orthorhombic ZrTiSi2 [Pmc21], under uniaxial strain of +2% in the [001] direction by DFT-r2SCAN => longest Ti–neighbour distance in the first coordination sphere 2.855 Å, mean transverse strain ε_trans -0.525 %
trigonal Al2GaNSb2 [P3m1] by DFT-HSE06 => theoretical band-gap energy 0.00 eV
tetragonal In2AlAs3 [I-4m2] by DFT-PBEsol => volume per atom 26.3 A^3/atom
trigonal Zn4S2SeTe [P3m1], +4.5% strain along [0001], no Poisson relaxation by Stillinger-Weber (force field) => E_strained − E_unstrained 16.31 meV atom⁻¹, uniaxial stress σ (positive in tension) 4.815 GPa